Within GGA-PBEsol, tetragonal WTaGeSi3 [P4mm] is found to have a lattice constant a of 3.254 Å, a lattice constant c of 8.078 Å, a density of 10.13 g/cm³, a mean distance to the nearest neighbour of 2.642 Å and a mean distance from W to its 10 nearest neighbours of 2.667 Å.

The Au_{Zn} defect in monoclinic Mg2ZnO3 [P2/m] (1 in 8) was studied in r²SCAN, where its lattice constant a equals 5.191 Å, its lattice constant b equals 3.021 Å, its lattice constant c equals 7.372 Å, its mean distance from the doped site to its 6 nearest neighbours equals 2.281 Å and its change in volume per atom equals 2.038 %.

Within LDA, P substituting for S (site 2 of 2) in Zn2SSe [P3m1] (25% P) is found to have a lattice constant a of 3.820 Å, a lattice constant c of 12.76 Å, a mean distance from the doped site to its 4 nearest neighbours of 2.337 Å and a change in volume per atom of 0.018 %.

monoclinic ScBAs2 [Cm] was studied in GGA-PBE, where its lattice constant a equals 15.41 Å, its lattice constant b equals 3.452 Å and its lattice constant c equals 8.265 Å.

Within GGA-PBE, zinc-blende gallium antimonide is found to have a lattice constant a of 6.211 Å. Measurements on it find a = 6.096 Å (cubic, 300 K).

Ta substituting for Nb (site 1 of 3) in WNb3 [Pmmm] (under -0.8% of biaxial strain in the (100) plane ({110} on the underlying cubic axes), 16.7% Ta) was studied in GGA-PBEsol, where its lattice constant a equals 3.211 Å, its lattice constant b equals 4.538 Å, its lattice constant c equals 4.623 Å, its mean distance from the doped site to its 8 nearest neighbours equals 2.797 Å and its change in volume per atom equals -0.068 %.

Within GGA-PBEsol, hexagonal KTiPBr2 [P-6m2] is found to have a lattice constant a of 4.163 Å, a lattice constant c of 9.223 Å, a density of 3.333 g/cm³, a mean distance to the nearest neighbour of 2.621 Å and a mean distance from K to its 6 nearest neighbours of 3.151 Å.

The In_{Hg} defect in trigonal Cd2HgS2Se [P3m1] (1 in 4) was studied in GGA-PBE, where its lattice constant a equals 4.285 Å, its lattice constant c equals 10.53 Å, its mean distance from the doped site to its 4 nearest neighbours equals 2.619 Å and its change in volume per atom equals 1.066 %.